Computed values

- Mn$_{2}$PtNi$_{9}$ (P4/mmm): PBEsol total magnetic moment per atom 1.05 μB/atom
- GdYGe$_{2}$ (Amm2), (010) face, film thickness 4.3 Å: r2SCAN total magnetic moment per atom 2.11 μB/atom
- Hf2CrN3 (Fmmm): PBEsol total magnetic moment per atom 0.43 μB/atom
- TaCo$_{3}$, slab cut parallel to the (0001) plane, with a thickness of about 10 Å: PBEsol total magnetic moment per atom 0.53 μB/atom
- FeGa (Pm$\bar{3}$m), (110) face, film thickness 10.2 Å: r2SCAN total magnetic moment per atom 1.24 μB/atom
- iron palladium (P6$_{3}$/mmc), (10$\bar{1}$0) face, film thickness 9.3 Å: PBEsol total magnetic moment per atom 1.61 μB/atom
- GdPd$_{2}$P$_{2}$ (I4/mmm), (100) face, film thickness 8.2 Å: r2SCAN total magnetic moment per atom 1.45 μB/atom
- MnZn (Pm-3m): LDA (remark: not the ground state) total magnetic moment per atom 1.33 μB/atom